- amorphous SiO$_{2}$ with 4.1 OH groups/nm², O atom (in C4H11O2Si; bonded to C and Si) of the adsorbed product of the step O-Si(nPr)(OMe)2* + H2O → O-Si(nPr)(OH)(OMe)* + MeOH (earlier: Si(nPr)(OMe)3 binds at O-H and loses OMe as MeOH), adsorbed at a surface density of 0.69 × 10¹⁴ per cm²: r2SCAN+rVV10 (remark: one small patch, and a learned potential made the glass; the surface is metastable, as it has a lower form; the product may have lower forms) bond length O-C 1.42 Å, bond length O-Si 1.62 Å, height above the adsorbate-free surface's top heavy atom 2.2 Å